Computed values

S on O's site near the interface of amorphous HfO2 on monolayer WS2, 6.0 Å into the amorphous HfO2 from interface 1, at a site bonded to 3 Hf
functional: HISS
remark: one site in one model; a metastable level in HSE06; the same calculation in HSE06 missed its lab check
transition level above valence band of monolayer WS2 (+2/+1): 1.32 eV
transition level above valence band of monolayer WS2 (+1/0): 0.07 eV